Within r²SCAN, Mo2Zn [P-3m1] (on the lattice of Mo2Al) is found to have a phonon-limited basal-plane resistivity at 300 K of 9.822 μΩ-cm, a c-axis electron-phonon resistivity at 300 K of 14.88 μΩ-cm, an electron-phonon mass enhancement parameter λ of 0.261 and a mean free path l_e of conduction electrons at 300 K of 12.67 nm.
AsSSc2 [P63/mmc] was studied in r²SCAN, where its phonon-limited basal-plane resistivity at 300 K equals 20.01 μΩ-cm, its c-axis electron-phonon resistivity at 300 K equals 43.63 μΩ-cm, its electron-phonon mass enhancement parameter λ equals 0.275 and its mean free path l_e of conduction electrons at 300 K equals 7.213 nm.
InN2SZr4 [P-6m2] (on the lattice of Zr4InC2S) was studied in GGA-PBEsol, where its phonon-limited basal-plane resistivity at 300 K equals 25.87 μΩ-cm, its c-axis electron-phonon resistivity at 300 K equals 81.86 μΩ-cm, its electron-phonon mass enhancement parameter λ equals 0.422 and its mean free path l_e of conduction electrons at 300 K equals 5.745 nm.
ZrNi2P2 [P-3m1] was studied in r²SCAN, where its phonon-limited basal-plane resistivity at 300 K equals 20.60 μΩ-cm, its c-axis electron-phonon resistivity at 300 K equals 16.93 μΩ-cm, its electron-phonon mass enhancement parameter λ equals 0.454 and its mean free path l_e of conduction electrons at 300 K equals 5.064 nm.
BaCaGe2Zn2 [P-3m1] was studied in r²SCAN (remark: doubtful), where its phonon-limited basal-plane resistivity at 300 K equals 86.91 μΩ-cm, its c-axis electron-phonon resistivity at 300 K equals 427.6 μΩ-cm, its electron-phonon mass enhancement parameter λ equals 0.286 and its mean free path l_e of conduction electrons at 300 K equals 12.39 nm.
NPdZr2 [R-3m] (on the lattice of Ti2PdN) was studied in r²SCAN, where its phonon-limited basal-plane resistivity at 300 K equals 20.53 μΩ-cm, its c-axis electron-phonon resistivity at 300 K equals 58.43 μΩ-cm, its electron-phonon mass enhancement parameter λ equals 0.535 and its mean free path l_e of conduction electrons at 300 K equals 4.954 nm.
As measured, Ta2N (hexagonal, P63/mmc) has a resistivity of 263 μΩ cm. As measured, Ta2N (phase not stated) has a resistivity of 263 μΩ cm (293 K). beta-ditantalum nitride was studied in r²SCAN, where its phonon-limited basal-plane resistivity at 300 K equals 40.95 μΩ-cm, its c-axis electron-phonon resistivity at 300 K equals 19.32 μΩ-cm, its electron-phonon mass enhancement parameter λ equals 0.410 and its mean free path l_e of conduction electrons at 300 K equals 6.051 nm.
LuScSe2 [R3m] was studied in r²SCAN (remark: doubtful), where its phonon-limited basal-plane resistivity at 300 K equals 47.77 μΩ-cm, its c-axis electron-phonon resistivity at 300 K equals 77.28 μΩ-cm, its electron-phonon mass enhancement parameter λ equals 0.190 and its mean free path l_e of conduction electrons at 300 K equals 8.620 nm.
Ca2LaSc [P4mm] was studied in r²SCAN (remark: doubtful), where its phonon-limited basal-plane resistivity at 300 K equals 84.34 μΩ-cm, its c-axis electron-phonon resistivity at 300 K equals 91.89 μΩ-cm, its electron-phonon mass enhancement parameter λ equals 0.230 and its mean free path l_e of conduction electrons at 300 K equals 5.274 nm.
Within r²SCAN, BPTi2 [P63/mmc] is found to have a phonon-limited basal-plane resistivity at 300 K of 16.63 μΩ-cm, a c-axis electron-phonon resistivity at 300 K of 19.07 μΩ-cm, an electron-phonon mass enhancement parameter λ of 0.226 and a mean free path l_e of conduction electrons at 300 K of 11.36 nm.
AgCaGeSi2 [I4mm] was studied in GGA-PBEsol (remark: doubtful), where its phonon-limited basal-plane resistivity at 300 K equals 25.78 μΩ-cm, its c-axis electron-phonon resistivity at 300 K equals 119.5 μΩ-cm, its electron-phonon mass enhancement parameter λ equals 0.901 and its mean free path l_e of conduction electrons at 300 K equals 5.597 nm.
Within r²SCAN, BaAlIn3 [I4mm] is found to have a phonon-limited basal-plane resistivity at 300 K of 16.47 μΩ-cm, a c-axis electron-phonon resistivity at 300 K of 49.05 μΩ-cm, an electron-phonon mass enhancement parameter λ of 0.252 and a mean free path l_e of conduction electrons at 300 K of 14.83 nm.
Within GGA-PBEsol, molybdenum tetraboride [P63/mmc] is found to have a phonon-limited basal-plane resistivity at 300 K of 24.18 μΩ-cm, a c-axis electron-phonon resistivity at 300 K of 3.765 μΩ-cm, an electron-phonon mass enhancement parameter λ of 0.192 and a mean free path l_e of conduction electrons at 300 K of 27.44 nm.
Within r²SCAN, AlCu2Pt [P4/mmm] is found to have a phonon-limited basal-plane resistivity at 300 K of 8.413 μΩ-cm, a c-axis electron-phonon resistivity at 300 K of 13.31 μΩ-cm, an electron-phonon mass enhancement parameter λ of 0.371 and a mean free path l_e of conduction electrons at 300 K of 10.59 nm.
Within r²SCAN, GaIn2Zr [P4/mmm] is found to have a phonon-limited basal-plane resistivity at 300 K of 19.54 μΩ-cm, a c-axis electron-phonon resistivity at 300 K of 26.33 μΩ-cm, an electron-phonon mass enhancement parameter λ of 0.581 and a mean free path l_e of conduction electrons at 300 K of 7.590 nm.
Within r²SCAN, PdCu6Zn [P4/mmm] is found to have a phonon-limited basal-plane resistivity at 300 K of 4.028 μΩ-cm, a c-axis electron-phonon resistivity at 300 K of 3.472 μΩ-cm, an electron-phonon mass enhancement parameter λ of 0.163 and a mean free path l_e of conduction electrons at 300 K of 24.43 nm.